Q: What does optB88-vdW//r²SCAN+rVV10 give for the reaction Ru(EtCp)* + H2 → RuH* + EtCpH on amorphous HfO2 with 6.7 OH per nm², carrying the product of O-H* + Ru(EtCp)(dmpd) → O-Ru(EtCp)* + Hdmpd (1.19 nm² cell) (remark: not checked against measurements; one patch of a glass that a learned potential made; the reference surface relaxed to a lower form)?
A: The energy of the separated products relative to the separated reactants is 2.96 eV and the ΔE_r for non-interacting reactants going to non-interacting products, with the surface annealed is 2.54 eV.

Q: What does transition-state theory on optB88-vdW//r²SCAN+rVV10 give for MoO2Cl2 adsorbed on Mo(110)-(2×1)-O (0.5 ML, threefold hollow sites) (1.12 nm² cell, gas at 10 Pa) (remark: not checked against measurements; a bond of the adsorbed molecule is much longer than in the gas)?
A: The log10 of the equilibrium fractional coverage by the intact molecule at 250 °C, ignoring reactions is 0.0.

Task: estimate the optB88-vdW//r²SCAN+rVV10 result for (1,3-cyclohexadiene)(p-cymene)ruthenium adsorbed on O-covered TiN(111) (1 ML O in the sites the next N layer would occupy), 1/3 of the O carrying H (0.93 nm² cell) (remark: not checked against measurements; crowded by its periodic images).
Answer: molecular adsorption energy (negative if bound) -1.53 eV

Q: What does rev-vdW-DF2//r²SCAN+rVV10 give for the reaction CoCp(CO)2 → Co(CO)2* + C5H5* (CoCp(CO)2 = dicarbonyl(cyclopentadienyl)cobalt) on bare Cu(111) slab (0.88 nm² cell) (remark: not checked against measurements; its electronic state is in doubt; the path was followed in a higher electronic state)?
A: The energy change of reaction from isolated reactants to adsorbed products is -0.66 eV.

Task: estimate the optB88-vdW//r²SCAN+rVV10 result for the reaction Ru(EtCp)* + H2 → RuH(EtCp)* + H* (with that H on an atom that held the fragment) on methylated amorphous SiO2 (a model of SiOCH), with 2.8 Si-CH3 and 1.4 OH per nm², carrying the product of O-H* + Ru(EtCp)(NC4H4) → O-Ru(EtCp)* + pyrrole (1.45 nm² cell) (remark: not checked against measurements; one patch of a glass that a learned potential made; the reference surface relaxed to a lower form; the slab may have a lower form).
Answer: activation barrier relative to the adsorbed state 1.12 eV, transition-state level, with the zero of energy at the separated reactants 0.64 eV and energy change of reaction from isolated reactants to adsorbed products 0.57 eV

Q: What does transition-state theory on r²SCAN+rVV10 give for the reaction [C8H17S]* + HfCp(NMe2)3 → NMe2* + [C8H17S]Hf(C5H5)(NMe2)2 (HfCp(NMe2)3 = (cyclopentadienyl)tris(dimethylamido)hafnium) at a full inhibitor layer of 1-octanethiol (bound by OctSH → C8H17S* + ½ H2; 5.7 per nm²), less one molecule per cell, on bare Ru(0001) slab (1.57 nm² cell, gas at 10 Pa) (remark: not checked against measurements; from a constrained structure, not a true saddle; the reference layer relaxed to a lower form; with estimated vibrations)?
A: The log10(A / s⁻¹) for the reaction from the adsorbed state at 250 °C is 8.4 and the log k (base 10, k in s⁻¹) for the surface reaction from the adsorbed state at 250 °C is -43.8.

Task: estimate the transition-state theory on optB88-vdW//r²SCAN+rVV10 result for bis(ethylbenzene)molybdenum adsorbed on a full inhibitor layer of aniline (bound by aniline → C6H6N* + ½ H2; 2.7 per nm²), less one molecule per cell, on bare W(110) slab (1.48 nm² cell) (remark: not checked against measurements; a structure isn't fully relaxed; crowded by its periodic images; with estimated vibrations).
Answer: Arrhenius activation energy of molecular desorption at 250 °C 1.09 eV, log10 of the rate constant for non-dissociative desorption in s⁻¹ at 150 °C 5.5, log10 of the rate constant for non-dissociative desorption in s⁻¹ at 250 °C 8.0 and log10 of the rate constant for non-dissociative desorption in s⁻¹ at 350 °C 9.6

Q: What does r²SCAN+rVV10 give for the reaction O-H* + AsH3 → O-AsH2* + H2 (with that O pulled off the surface in the product's settled form, so that the unit has no bond to the surface) on amorphous Al2O3 with 7.2 OH per nm² (1.11 nm² cell) (remark: a product has no bond to the surface, and might desorb; includes a surface proton's move; one patch of a glass that a learned potential made; the slab has a lower form)?
A: The d_As-O (new bond, product state) is 1.88 Å.